Task: estimate the r²SCAN+SOC result for Cs2ThI6 in Fm-3m.
Answer: spin splitting ΔEVB 0.00 meV, spin-splitting parameter α of the valence band 0.00 eV Å, SOC-induced conduction-band spin splitting 0.00 meV and coefficient α of the linear-in-k spin splitting in the conduction band 0.00 eV Å

Q: What does r²SCAN+SOC give for AgNbCl₆ in C2/m, No. 12?
A: The spin splitting ΔEVB is 0.00 meV, the spin-splitting parameter α of the valence band is 0.00 eV Å, the SOC-induced conduction-band spin splitting is 0.00 meV and the coefficient α of the linear-in-k spin splitting in the conduction band is 0.00 eV Å.

Task: estimate the r²SCAN+SOC result for In₂GaAlS₄ in I-4, No. 82.
Answer: spin splitting ΔEVB 0.00 meV and SOC-induced conduction-band spin splitting 150 meV

Q: What does r²SCAN+SOC give for BaSr2Si3O9 in P-1?
A: The spin splitting ΔEVB is 0.00 meV, the spin-splitting parameter α of the valence band is 0.00 eV Å, the SOC-induced conduction-band spin splitting is 0.00 meV and the coefficient α of the linear-in-k spin splitting in the conduction band is 0.00 eV Å.

Q: What does r²SCAN+SOC give for Ta₁₂MoO₃₃ in C2, No. 5?
A: The spin splitting ΔEVB is 0.00 meV and the SOC-induced conduction-band spin splitting is 0.00 meV.

Q: What does r²SCAN+SOC give for C₈H₂₄InPSi₂ in P-1, No. 2?
A: The spin splitting ΔEVB is 0.00 meV, the spin-splitting parameter α of the valence band is 0.00 eV Å, the SOC-induced conduction-band spin splitting is 0.00 meV and the coefficient α of the linear-in-k spin splitting in the conduction band is 0.00 eV Å.

Q: What does r²SCAN+SOC give for BaAs2S4 in Cc?
A: The spin splitting ΔEVB is 0.00 meV, the spin-splitting parameter α of the valence band is 0.07 eV Å, the SOC-induced conduction-band spin splitting is 3 meV and the coefficient α of the linear-in-k spin splitting in the conduction band is 0.11 eV Å.

Task: estimate the r²SCAN+SOC result for C₁₂H₁₉N₃O₄ in Pc, No. 7.
Answer: spin splitting ΔEVB 0.00 meV and SOC-induced conduction-band spin splitting 0.00 meV